Formula & Case & Functional & Remark & Core-level O 1s binding energy (from the vacuum level of the adsorbate-free surface, calibrated to one measured line) [eV] & Core-level O 1s binding-energy shift (relative to the substrate's own line) [eV] \\
\hline
hydroxylated MgO(111) substrate with 13.1 × 10¹⁴ bridging OH groups/cm² & surface O atom (bonded to 3 Mg, and to Mg of the adsorbate; level with the adsorbate-free surface's top heavy atom) beside the adsorbed product of the step O-Mg(C5H5)* + H2O → O-Mg(OH)* + CpH (earlier: MgCp2 binds at O-H and loses Cp as CpH), coverage 1.09 per nm² & PBEsol ΔSCF on r2SCAN+rVV10 geometries & its lab check passed, but had no case like this; the product may have lower forms & 531.67 & -0.70 \\